Compound & Case & Theory & Position of the band's lowest-lying mode in the harmonic approximation [cm-1] & Upper end of the band's harmonic frequency range [cm-1] \\
\hline
H-passivated Si(100)-2×1 surface made up of H–Si–Si–H dimers & band of the bend of SiH bonded to three Si (2 modes per cell) at the reacting site before the step Si-H* + SiMe3(NMe2) → Si-SiMe3* + HNMe2, 1.2 nm² cell & r²SCAN+rVV10 & 613 & 621 \\